r2SCAN meta-GGA run on CaGaO [#129], on the lattice of CaGaN finished: calculated VBM–CBM gap = 0.00 eV